Computed values

At the HSE06 (partly with r2SCAN force constants) + T-matrix and Boltzmann transport level, Ge(Al) in alpha-Al₂O₃ in R3̄c (q = +1, defect density 1×10²⁰ cm⁻³, without phonon-carrier scattering, orientational average) (remark: the same calculation in r2SCAN missed its lab check on dopants that give free carriers; the defect's scattering is probably a little low) shows a relative lowering of the 300 K lattice thermal conductivity of 13 % and a thermal resistivity increment ΔW (300 K) of 3.9 m K/kW.
According to ωB97M-V//ωB97X-D3(BJ), gaseous IrCl4⁺ (singlet, cation of: iridium tetrachloride) has a ΔE_elec(triplet − singlet) of 0.48 eV.
According to DLPNO-CCSD(T)/CBS//B3LYP-D4 plus ωB97M-V/SMD solvation with no outer waters, the aqueous complexation of [Ga(C₂O₄)(H₂O)₄]⁺ by C₂O₄²⁻ yielding [Ga(C₂O₄)₂(H₂O)₂]⁻ + 2 H₂O (ligand, in any protonation state: oxalate) (remark: the same calculation in ωB97M-V/SMD missed its lab check; the method's mean absolute error on like measurements is 9.5 log units) has a base-10 logarithm of the binding constant K at 25 °C of 21.7.
According to ωB97M-V/C-PCM//B3LYP-D4, the aqueous cleavage of the Si-Si bond of SiH-Si across the dimer of a nine-atom cage cut from Si(100) and capped with H (a cluster model of silicon) by water (in neat water with 3 additional explicit waters, direct route without adduct formation) (remark: this method missed its lab check; the change with temperature is unreliable) has a per-bond log10 TST rate (rate in s⁻¹) in water alone at T = 80 °C of -4.1 and a per-bond log10 TST rate (rate in s⁻¹) in water alone at T = 160 °C of -2.4.
At the RPBE//rev-vdW-DF2 level, cobalt (0001) substrate carrying an adsorbed layer of atomic aluminum (lateral cell area: 0.85 nm²) (remark: not checked against measurements) shows an E_f per adsorbate at 1.2 nm⁻² (average, referenced to bulk Al) of 0.01 eV, an E_f per adsorbate at 9.4 nm⁻² (average, referenced to bulk Al) of -0.51 eV, an E_f per adsorbate at 11.8 nm⁻² (average, referenced to bulk Al) of -0.54 eV, an E_f per adsorbate at 14.1 nm⁻² (average, referenced to bulk Al) of -0.53 eV, an E_f per adsorbate at 15.3 nm⁻² (average, referenced to bulk Al) of -0.50 eV and an E_f per adsorbate at 18.8 nm⁻² (average, referenced to bulk Al) of -0.13 eV.
According to r2SCAN+rVV10, ZB Zn₀.₆₇Mg₀.₃₃O containing titanium dopants on 2.08% of cation sites and compensating cation vacancies at a site fraction of 2.08% (zero stress, one Zn₃₀Mg₁₆TiO₄₈ special quasirandom structure (SQS)) has an average Bader charge of Zn of 1.27 e, an average Bader charge of Mg of 1.73 e, an average Bader charge of Ti of 2.21 e and an average Bader charge of O of -1.42 e.
According to r2SCAN+rVV10 on rescaled rev-vdW-DF2 geometries, a single arsenic solute atom on a substitutional site 1.2 Å below the (110) surface of copper (arsenic relaxes away from the ideal site) (remark: the same calculation in rev-vdW-DF2 missed its lab check on pure metals) has an As-on-Cu defect formation energy E_f (chemical potentials: gas-phase AsH₃ − 3/2 H₂ for As, elemental solid for Cu) of -1.14 eV and a seg. energy (ref. like site at depth 3.7 Å, negative favors this site) of -0.82 eV.
According to transition-state theory on r2SCAN+rVV10, the reaction Hf(NEtMe)4 → C12H31HfN4* + H* (by C-H scission; Hf(NEtMe)4 = tetrakis(ethylmethylamido)hafnium) at a full inhibitor layer of ethanol (bound by EtOH → C2H5O* + ½ H2; 6.7 per nm²) on W (110), bare (supercell area 1.48 nm², p_gas = 10 Pa) (remark: not checked against measurements; an unconfirmed saddle; the inhibitors move aside, over an unknown barrier; with estimated vibrations) has an Arrhenius activation energy of the reaction from the adsorbed state at 250 °C of 2.40 eV, a log10 of the prefactor of the reaction from the adsorbed state in s⁻¹ at 250 °C of 9.4, a log10(k/s⁻¹) from the adsorbed state at 250 °C of -13.7, a log10 kr (reverse reaction, kr in s⁻¹) at 250 °C of 1.5 and a log10 of the reactive sticking coefficient at 250 °C of -27.5.
According to scalar-relativistic r2SCAN, the Sc–Rh pair (neutral atoms, isolated) (lowest state found, E_int/Vnn, with Vnn the nuclear repulsion energy) (remark: not checked against measurements) has a screening function at r = 0.25 Å of 0.180, a screening function at r = 0.3 Å of 0.144, a screening function at r = 0.35 Å of 0.113, a screening function at r = 0.4 Å of 0.0897, a screening function at r = 0.45 Å of 0.0726 and a screening function at r = 0.5 Å of 0.0595.
At the r2SCAN meta-GGA level, HfO₂ in P2₁/c (baddeleyite form with β = 100° and a < b < c, stretched by the same strain in all directions in the (010) plane, thickness unconstrained) (remark: past the first instability in r2SCAN) shows a d(Hf–O) of the most stretched bond at biaxial strain ε = 5% of 2.441 Å, a d(Hf–O) of the most stretched bond at biaxial strain ε = 6% of 2.526 Å, a d(Hf–O) of the most stretched bond at biaxial strain ε = 7% of 2.642 Å and a d(Hf–O) of the most stretched bond at biaxial strain ε = 8% of 2.777 Å.
According to rev-vdW-DF2//r2SCAN+rVV10, the etch step (*N)2(*NH)SiF + H2O(g) → (*N)2SiF(OH)···*NH2 (H2O adding across the Si-N back bond (to *NH); biaxially strained by +2%) on β-phase Si₃N₄ (0001) surface functionalized with NH₂ at 6.0 groups/nm² and NH at 6.0 groups/nm² (1.56 nm² slab model) (remark: r2SCAN+rVV10 missed its lab check on barriers) has an E_act (adsorbed reactants → TS) of 1.51 eV, a ΔE‡ measured from the separated reactants of 1.11 eV and a reverse activation barrier of 0.58 eV.
According to HSE06 on r2SCAN geometries, an O atom (bonded to 2 In and 1 Ga; 3.53 Å from the defect) at interstitial H (charge -1; as a hydroxyl; nearest metals Ga at 2.4 Å, Zn at 2.5 Å, In at 2.6 Å, Zn at 2.7 Å and Ga at 3.1 Å) in a-InGaZnO (In:Ga:Zn = 2:1:1) (remark: such values missed their lab check; a learned potential made the glass; metals trap two of the electrons, and in HSE06 such forms are almost never as stable as charge +1; includes a lasting rearrangement of the glass) has a ¹⁷O quadrupole coupling constant (C_Q) of 5.27 MHz.